DFT results

According to DFT-HSE06, orthorhombic K1 O3 Ti1 Tl1 (space group Pbcm, no. 57) has a theoretical energy band gap of 3.35 eV.